At the RPBE level, a single Cu adatom on Co(0001) with 0.25 ML Mg substituted into the top layer (remark: the added element's arrangement is assumed) shows a shortest interatomic distance to Co at the top of the lowest hopping barrier of 2.28 Å, a Δz from the clean surface's topmost atom, at the saddle point of the hop with the lowest activation energy of 1.29 Å, a q_Bader at the saddle point of the easiest hop of -0.40 e and an absolute value of the Hirshfeld-projected spin moment on the adatom, easiest-hop TS of 0.04 Bohr magnetons.